Calculated properties

PET-OMat-S (machine-learned potential) run on chalcopyrite GaAgS2, biaxially strained by -1.5% in the (110) plane finished: softest optical mode frequency at q = 0 (negative if unstable) = 30.00 cm-1
PET-OMAD-S (machine-learned potential) run on AlNaS2 in I-42d, tetragonal finished: softest optical mode frequency at q = 0 (negative if unstable) = 91.94 cm-1